Crystal & Symmetry & Functional & Plasma frequency [eV] & Rms Fermi velocity [×10⁵ m/s] & Resistivity times mean free path [×10⁻¹⁶ Ω m²] & Lowest plasma frequency [eV] & Highest plasma frequency [eV] & Resistivity times mean free path along best axis [×10⁻¹⁶ Ω m²] \\
\hline
Ni-Rh-Pd compound Ni2RhPd & I4/mmm & r2SCAN & 6.18 & 4.19 & 6.51 & 5.75 & 6.38 & 5.94 \\
Ca-Au-In-Ga compound CaAu2InGa & P4/nmm & r2SCAN & 5.40 & 7.94 & 13.9 & 2.80 & 6.31 & 10.2 \\